| compound | space group | method | remark | energy per atom referenced to the P4mm-ordered phase with 54% unlike pairs [meV atom⁻¹] |
|---|---|---|---|---|
| TaNbSe | I4mm | r²SCAN+D3(BJ)+SOC | doubtful: it includes the strain energy of another functional's geometry | -19.46 |